Mn4Pt2Zn2C (P4/mmm)
functional: r2SCAN meta-GGA
net magnetization: 0.00 μB per atom

ErHfZnSi₂ (C2/m)
functional: r2SCAN meta-GGA
remark: 4f moments left out
net magnetization: 0.00 μB per atom